Calculated properties

| compound | case | method | remark | result |
|---|---|---|---|---|
| H-covered InP(001)-2×2 | reaction In(CH3)3(g) + H* → In(CH3)2* + CH4(g) (exchange with a surface group; the molecule's C atom bonds to the surface group's H atom, and the rest of the molecule stays on the surface) at a surface P atom, dimers with one H each, 1.39 nm² simulation cell | HSE06-D3(BJ)//r2SCAN+rVV10 | not checked against measurements | activation barrier (from the adsorbed state) 1.05 eV; transition-state energy (relative to the separated reactants) -0.11 eV; reverse barrier (from the adsorbed products) 1.33 eV |
| bare rutile SnO2(110) | reaction MoO2Cl2 → MoO2Cl* + Cl* (dissociative adsorption), 1.29 nm² surface cell | r2SCAN+rVV10 | this method missed its lab check on barriers; no saddle was found; sensitive to the slab's thickness; the barrier from the intact adsorbed state is unknown | activation barrier (from the start of the path) 0.00 eV |
| clean Cu(111) slab | etch step CH3Cl(g) → CH3 (on 3 Cu) + Cl (on 3 Cu) (CH3Cl breaking its C-Cl bond), 0.88 nm² surface cell | r2SCAN+rVV10 | not checked against measurements | activation barrier (from the adsorbed state) 0.71 eV; transition-state energy (relative to the separated reactants) 0.26 eV; reverse barrier 1.90 eV; overall barrier (largest rise from any state to a later one) 0.71 eV |
| Si(111) with every top Si atom bearing a single H | etch step (*Si)3SiH + HF(g) + H2O(g) → (*Si)3SiF + H2(g) + H2O(g) (HF replacing H, with H2O as the proton's relay), 1.15 nm² surface cell | ωB97M-V//r2SCAN+rVV10 with a CCSD(T) cluster correction | r2SCAN+rVV10 missed its lab check on barriers | activation barrier (from the adsorbed state) 1.52 eV; transition-state energy (relative to the separated reactants) 0.93 eV; reverse barrier (from the adsorbed products) 2.11 eV |
| otherwise H-covered Ge(001)-2×1 | reaction SiH4(g) → SiH3* + H* (dissociative adsorption) at the two atoms of one dimer (bare Ge and bare Ge), 2.56 nm² cell | r2SCAN+rVV10 | this method missed its lab check on barriers | activation barrier (from the adsorbed state) 0.53 eV; transition-state energy (relative to the separated reactants) 0.20 eV; reverse barrier 1.89 eV; overall barrier (largest rise from any state to a later one) 0.53 eV |
| amorphous TiSi2O6 network | reaction Ti-O + H2O → Ti-OH + H-O of one molecule with one Ti-O bond, at a 1.79 Å scissile bond chosen as representative, where the attacked titanium has 4 O ligands and the leaving oxygen binds 1 Si and 1 Ti at 165° to the bond | r2SCAN on r2SCAN+rVV10 geometries | barely checked against measurements; a learned potential made the glass; other bonds change too; probably about 0.2 eV too low, to judge by coupled cluster on molecules; the search is unsure in glasses with a metal; the attacked bond doesn't fully break | activation barrier (from the molecule's lowest state beside the bond) 1.28 eV |
| α-cristobalite SiO2(101) with 4.9 Si-H per nm² | etch step (*O)3SiH + HCl(g) → (*O)2SiHCl + *OH (HCl breaking the Si-O back bond), 1.63 nm² cell | HSE06-D3(BJ)//r2SCAN+rVV10 with a CCSD(T) cluster correction | r2SCAN+rVV10 missed its lab check on barriers | activation barrier (from the adsorbed state) 1.50 eV; transition-state energy (relative to the separated reactants) 1.25 eV; reverse barrier 0.47 eV; overall barrier (largest rise from any state to a later one) 1.50 eV |
| fluorinated anatase TiO2(101), with 5.2 terminal F and 5.2 bridging F per nm² | etch step *TiF2 + *O + HF(g) + H2O(g) → *TiF2-F + *O-H + H2O(g) (HF splitting its H-F bond over TiF2 and O, with H2O as the proton's relay), 1.16 nm² surface cell | ωB97M-V//r2SCAN+rVV10 | not checked against measurements; a higher saddle may lie on the way; the saddle covers only a later part of the step | activation barrier (from the adsorbed state) 0.73 eV; transition-state energy (relative to the separated reactants) 0.00 eV; overall barrier (largest rise from any state to a later one, desorption included) 1.33 eV |
| otherwise clean Si0.5Ge0.5(001)-2×1 | reaction H* + H* → H2(g) (recombinative desorption) at the two atoms of one dimer (Si-H and Si-H), 2.46 nm² cell | RPBE//r2SCAN+rVV10 | r2SCAN+rVV10 missed its lab check on barriers; one random arrangement of the alloy | activation barrier 2.30 eV; reverse barrier (from the adsorbed products) 0.70 eV |
| α-Al2O3(0001), hydroxylated, 15.3 bridging OH groups/nm² | reaction O-AlMe2* → O-Al(CH2)* + CH4 (hydrogen transfer between ligands; following O-H* + AlMe3 → O-AlMe2* + CH4; the grafted Al is bonded to one O and one OH of the surface), 1.37 nm² surface cell | rev-vdW-DF2//r2SCAN+rVV10 | not checked against measurements; a lower path may exist | activation barrier 2.80 eV; reverse barrier (from the adsorbed products) 1.09 eV |
| a-HfO2 (6.7 OH/nm²) | reaction O-H* + Hf(NEtMe)4 → O-Hf(NEtMe)3* + HNEtMe (Hf(NEtMe)4 = tetrakis(ethylmethylamido)hafnium) at a full inhibitor layer of trimethoxy(propyl)silane (bound by Si(nPr)(OMe)3 + H* → SiC5H13O2* + CH4O; 2.5 per nm²), less one molecule per cell,, 1.19 nm² supercell | optB88-vdW//r2SCAN+rVV10 | not checked against measurements; crowded by its periodic images; one patch of a glass that a learned potential made | activation barrier (from the adsorbed state) 1.31 eV |
| a-Si2N2O slab carrying 1.7 NH2, 3.4 OH and 3.4 NH per nm² of surface | etch step (*NH)2(*O)SiF + HF(g) + H2O(g) → (*NH)(*O)SiF2 + *NH2 + H2O(g) (HF breaking the Si-N back bond, with H2O as the proton's relay), initial-state bond distances at the Si site: 1.59 Å to F, 1.64 Å to O, 1.69 and 1.71 Å to N, with the 1.71 Å bond breaking, surface cell of 1.18 nm² | RPBE//r2SCAN+rVV10 | r2SCAN+rVV10 missed its lab check on barriers; its edge-sharing tetrahedra may be unusually reactive; one patch of a glass that a learned potential made; one site of one small amorphous model; the surface is metastable, as it has a lower form | activation barrier (from the adsorbed state) 1.20 eV; transition-state energy (relative to the separated reactants) 0.74 eV; reverse barrier (from the adsorbed products) 1.64 eV |
| Mo(110) (clean surface) | reaction [C4H9S]* + Mo(PhEt)2 → [C4H9S]Mo(PhEt)* + PhEt (Mo(PhEt)2 = bis(ethylbenzene)molybdenum) at a full inhibitor layer of butanethiol (bound by BuSH → C4H9S* + ½ H2; 5.9 per nm²), 1.54 nm² supercell | optB88-vdW//r2SCAN+rVV10 | not checked against measurements; from a constrained structure, not a true saddle; its electronic state is in doubt | activation barrier (from the adsorbed state) 8.16 eV |
| β-Si3N4(0001) substrate with reactive-site densities of 6.0 NH2/nm² and 6.0 NH/nm² | reaction N-SiH2(NEt2)* + H → N-SiH2* + HNEt2 (ligand's removal by a hydrogen atom; following N-H* + SiH2(NEt2)2 → N-SiH2(NEt2)* + HNEt2; the grafted Si is bonded to one NH of the surface), 1.50 nm² surface cell | HSE06-D3(BJ)//r2SCAN+rVV10 | not checked against measurements; the saddle covers only part of the step | activation barrier (from the adsorbed state) 0.47 eV; transition-state energy (relative to the separated reactants) 0.47 eV |
| otherwise pristine Si(001)-2×1 surface except for one Sn atom located just underneath the site | reaction H* + H* → H2(g) (recombinative desorption) at neighbouring atoms of two dimers in one row (Si-H and Si-H), 2.36 nm² surface cell | HSE06-D3(BJ)//r2SCAN+rVV10 | r2SCAN+rVV10 missed its lab check on barriers | activation barrier 1.94 eV; reverse barrier (from the adsorbed products) 0.29 eV |
| W(110) (clean surface) | reaction benzotriazole → C6H5N3* (with its ring open), 1.13 nm² supercell | rev-vdW-DF2//r2SCAN+rVV10 | r2SCAN+rVV10 missed its lab check on barriers | activation barrier (from the adsorbed state) 0.08 eV; transition-state energy (relative to the separated reactants) -3.66 eV |